Computed values

compound, system, method, remark, result
non-crystalline Si3N4 with 4.3 surface NH2 and 4.3 surface NH per square nanometer, "(1,3-cyclohexadiene)(p-cymene)ruthenium adsorbed on a full inhibitor layer of acetic acid (bound by AcOH + NH2* → C2H3O2* + NH3; 4.3 per nm²), less one molecule per cell,, 1.16 nm² cell", optB88-vdW//r²SCAN+rVV10, not checked against measurements; one patch of a glass that a learned potential made; the slab has a lower form, molecular adsorption energy (negative if bound) -1.33 eV
amorphous 2:1:2 indium-gallium-zinc oxide, "O atom (bonded to 2 In and 2 Zn; 3.28 Å from the defect) at interstitial H (charge -1; as H on metal; nearest metals Ga at 1.7 Å, In at 1.9 Å, In at 3.0 Å, Ga at 3.0 Å and In at 3.2 Å)", LAK on r²SCAN geometries, such values missed their lab check; a learned potential made the glass; usually not the lowest form at this charge, electric quadrupole coupling constant C_Q of the O-17 nucleus -1.69 MHz
CHCHCHCC* on RuAl(100) (Al-terminated) with 5.6 Cl per nm² pre-adsorbed, 1.07 nm² cell, rev-vdW-DF2, the surface itself rearranges; the search may have missed a lower arrangement of the layer, "shortest interfacial C–Ru bond, adsorbate C to surface Ru 1.91 Å; shortest interfacial C–Al bond, adsorbate C to surface Al 2.04 Å; longest carbon-carbon bond length in the adsorbate 1.51 Å; intramolecular C–H bond length of the adsorbed species 1.10 Å"
amorphous 4:2:3 indium-gallium-zinc oxide, "O atom (bonded to 2 In, 1 Ga and 1 Zn; 2.85 Å from the defect) at an O vacancy holding one H (charge +1; as H on metal; the missing O was bonded to 1 In, 1 Ga and 2 Zn; nearest metals Ga at 1.7 Å, Zn at 2.1 Å, In at 2.5 Å, Zn at 2.8 Å and Zn at 3.5 Å)", r2SCAN, "not checked against measurements; a learned potential made the glass; without the cell's charged background, about 0.2 eV higher per unit of positive charge; with the core hole its sign may differ", "initial-state oxygen 1s core-electron binding energy minus its mean value in the film without defects 0.29 eV; ΔEB(O 1s, initial state) with respect to the same site in the defect-free cell 0.10 eV"
hydroxylated rutile SnO2(110) with 4.7 terminal and 4.7 bridging OH groups per nm², "reaction O-Sn(NMe2)3* + H2O → O-Sn(NMe2)2(OH)* + HNMe2 (co-reactant's ligand exchange; following O-H* + Sn(NMe2)4 → O-Sn(NMe2)3* + HNMe2; the grafted Sn is bonded to one O and one OH of the surface), 1.29 nm² cell", r²SCAN+rVV10, sensitive to the slab's thickness, Bader charge on the reacting Sn atom in the transition state 2.32 e; Bader charge on the reacting N atom in the transition state -1.21 e; Bader charge on the reacting O atom in the transition state -1.23 e; Bader charge on the reacting H atom in the transition state 0.56 e
α-quartz SiO2, "F substitutional on O (FO), net spin 1 μB at charge 0 and 0 μB at charge -1, in a metastable form at charge -1", DD-r²SCAN + one-dimensional multiphonon theory with HSE06 coupling, "one charge is never the lowest (negative U); near or past the s-wave limit, so it only shows fast capture; such values missed their lab check badly, and real capture can be far faster", "electron-capture cross section of the 0 charge state at 300 K, direct multiphonon process 5.2e-15 cm²"
Si(001)-(2×1):H surface, "band of the twist of SiH2 bonded to two Si (2 modes per cell) at the reacting site before the step H* + H* → H2(g) (with one atom from each of two neighbouring top atoms that aren't dimerised (SiH-H and SiH-H); each site atom also has an outer H), 2.4 nm² cell", r²SCAN+rVV10, "not checked against measurements; this method's intensities are noisy on Si and Ge, and weak ones by twofold or more", IR band intensity per simulation cell (electric field along the surface normal) 0.2 km/mol
"the aqueous conversion of [ZnF(OH)(H2O)3] (trigonal bipyramidal, singlet) to [ZnF(OH)(H2O)4] (octahedral, singlet)", balanced by liquid water, ωB97M-V/SMD//B3LYP-D4 with 12 explicit outer waters and a learned potential's vibrations, not checked against measurements; unsure by about 10 kJ/mol, standard Gibbs energy difference (products − reactants) at 25 °C 2.0 kJ/mol